Compound, Space group, System, Functional, Remark, Result
lone In adatom on the Ru(0001)-(1×1)-H surface with H at the fcc sites, -, -, r2SCAN+rVV10, -, "shortest distance to an H atom at the transition state of the lowest-barrier hop 2.35 Å; saddle-point height over the outermost atom of the clean surface, lowest-energy hopping path 1.83 Å; atoms-in-molecules (AIM) charge at the saddle point of the minimum-barrier hop 0.57 e; absolute value of the Hirshfeld-projected spin moment on the adatom, easiest-hop TS 0.00 μB"
NO adlayer on the Al-terminated NiAl(100) surface, -, 1.0 nm² surface supercell, optB88-vdW//rev-vdW-DF2, not checked against measurements; at best metastable in rev-vdW-DF2; lies above a mixture of thinner and denser layers in rev-vdW-DF2, "mean energy of adsorption per adsorbed species at 10.0 nm⁻² (more negative = stronger binding, zero = unbound) -3.52 eV"
bare (111) face of Cu2O, -, "surface Cu atom (bonded to O, and to O of the adsorbate; 0.6 Å below the adsorbate-free surface's top heavy atom) beside reacted CF3COOH (split into C2F3O2 (on Cu) and H (on O)), adsorbate coverage of 0.81 per nm²", PBEsol ΔSCF on r2SCAN+rVV10 geometries, "its lab check passed, but had no case like this; another termination may be more stable; the surface is metastable, as it has a lower form; includes a rearrangement of the slab; other products may be lower; less sure for a transition metal in a compound", Cu 2p3/2 core-level shift with respect to the substrate line 0.20 eV
interstitial H near the HfO2/Si(001) interface, -, "0.6 Å inside a-HfO2, from interface 2, the lower Si(001)/a-HfO2 interface, bonded to 1 O in the +1 charge state and to 1 Si in the -1 state", DFT-HSE06, one site in one model; this method missed its lab check; includes rebonding, "offset ΔQ of the potential energy minima in the configuration coordinate diagram, +1/-1 8.7 amu^½ Å"
F-decorated O vacancy near the interface of amorphous La2O3 on amorphous SiO2, -, "a-La2O3 side of interface 1, d = 1.8 Å", DFT-r2SCAN, one site in one model; a lower electronic state wasn't relaxed; not checked against measurements, "binding energy (positive if bound) relative to interstitial F 5.2 Å into the amorphous La2O3, Fermi level at the CBM of amorphous La2O3 0.24 eV"
clean 4H-SiC(11-20), -, "etch step SF6(g) → 4 F (each on 1 Si) + SF2 (on 1 C) (SF6 breaking its S-F bond), surface unit cell of 1.07 nm²", RPBE//r2SCAN+rVV10, not checked against measurements; its electronic state is in doubt, product energy with respect to the separated reactants -8.65 eV
Si substituting for Cu at the coincidence interface of Al-terminated θ-CuAl2(001) with Ti(0001), -, "1 solute per 1.08 nm², 3:15 surface unit cell match, twist angle 15°, Ti strain 0.1% and -3.6%", DFT-PBEsol, "the same calculation in r2SCAN missed its lab check; an idealized interface, with no sites tried inside the Ti; the partner has distorted; the interface was relaxed in a higher electronic state; the conductor would break within itself first; the fracture surfaces are metastable", "Rice-Wang change in work of separation per solute atom, solute on the Ti fracture surface (negative if embrittling) 0.70 eV"
NiSi, Pnma, "randomly distributed substitutional Rh on Ni sites, Ni-site fraction 24%, overall site fraction 12.0/100, no phonons, direction-averaged", r2SCAN + Kubo-Greenwood on PBEsol geometries, "a cell changed shape, which a film might not allow", ρ_res 45.2 μΩ cm; specific residual resistivity of the defects ρ0/c 3.8 μΩ cm per % of sites